{"formula": "AgIn5Te4Se4", "sg": "P-42m", "xc": "G0W0 from r2SCAN", "theoretical E_g (G0W0) [eV]": 0.94}